Formula; Symmetry; Case; Method; Remark; Result
NaAuIn3Sn; Cmcm; -; r²SCAN; -; bulk modulus B_0 50 GPa
V2Mo3O12; P2_12_12; -; r2SCAN+U; -; net magnetic moment μ 0.0 Bohr magnetons per atom
tau1-Fe3Al3Si2; -; (1 0 -1) slab; r²SCAN; -; r2SCAN energy change on adsorption of NH3 without dissociation -1.32 eV
KTiON; Pbca; -; r²SCAN; -; average volume per atom 16 Å³ per atom
Li3Rh3Pd2In2; R-3m; (11-20) surface; RPBE; -; RPBE E_ads(CO2, molecular) -0.65 eV
Sc4ON3; Pm-3m; -; r²SCAN; -; average volume per atom 11 Å³ per atom
La2ZnO4; I4/mmm; -; HISS; -; "computed E_g (HISS) 2.82 eV; offset of the lowest direct gap above the band gap calculated with HISS 0.65 eV"
ordered In0.75Al0.25Sb0.5As0.5; C2; -; the study of doping limits (r2SCAN+rVV10, against HSE06's band edges); -; "VBM-referenced Fermi energy at the hole-doping limit -0.51 eV; n-type doping limit below the CBM -0.53 eV"
Sm2MnInO6; P2_1/c; -; r2SCAN+U; -; average volume per atom 13 Å³ per atom
Pd4Sn; I4/m; (1 2 1) slab; the study of adsorption in HSE06+D4 (starting from r2SCAN's structures); -; "HSE06-D4 E_ad of H -0.78 eV; HSE06-D4 E_ad of S -1.42 eV; difference in adsorption energies ΔE_ads(H) − ΔE_ads(S) from D4-corrected HSE06 0.64 eV"
BaCa10Y2Hf16Cu6Te12Se; P4/mmm; -; r²SCAN; the magnetic order is undecided; net magnetic moment μ 0.1 Bohr magnetons per atom
Cs3BO3 (cesium orthoborate); R-3c; -; r²SCAN; -; bulk modulus B_0 29 GPa
Cd2In2Se5; P2_1; -; r2SCAN+rVV10; -; enthalpy of formation -0.7 eV per atom
FeSbSe; P2_1/c; (0 0 1) slab, no spin; r2SCAN+rVV10; -; surface energy σ 1.3 J m-2
Ni6PtO8; Fm-3m; -; r2SCAN+U; -; average volume per atom 10 Å³ per atom
MgHfAs2; I41/amd; -; the RPA on formation and cohesion (on r2SCAN's orbitals); from grey As; compound formation energy from RPA total energies -0.82 eV per atom